initially bare Ag(111), after adsorbing 4.6 I per nm², 0.86 nm² cell / r2SCAN+rVV10 (remark: from a provisional projection) / average ICOHP between an added I atom in an fcc hollow and its 3 bonded Ag neighbors -0.96 eV / ICOBI_avg(I–Ag) for fcc-hollow I adatoms each bound to 3 Ag 0.18